compound	space group	system	method	result
IrRh4	-	(110) film, approximately 8 Å thick, {210} in cubic notation	DFT (PBEsol)	unit cell dimension a 3.788 Å; unit-cell edge length b 8.474 Å; average distance from each atom to its closest neighbor 2.594 Å; vertical height h between the lowest and highest atoms 7.372 Å
CeSeCl	P4/nmm	-	DFT (PBEsol)	unit cell dimension a 4.254 Å; lattice parameter c 7.697 Å; volumetric mass density 6.068 g/cm³; average distance from each atom to its closest neighbor 2.929 Å; average nearest-neighbor distance around Se (CN = 13) 3.395 Å